First-principles data

Calculations on orthorhombic Ga3Rh in Cmcm with DFT-r2SCAN yield a T_c (μ* = 0.10) of 2.3 K and a T_c (μ* = 0.16) of 0.87 K.
With DFT-r2SCAN, we obtain for rhombohedral Sn4Pt3 in R-3m a T_c (μ* = 0.10) of 0.58 K and a T_c (μ* = 0.16) of 0.12 K.
Calculations on rhombohedral Pt2Te3 in R-3m with PBEsol + SOC yield a T_c (μ* = 0.10) of 0.00 K and a T_c (μ* = 0.16) of 0.00 K.
Calculations on tetragonal GaHf4Ge in I422 with PBEsol + SOC yield a T_c (μ* = 0.10) of 0.22 K and a T_c (μ* = 0.16) of 0.00 K.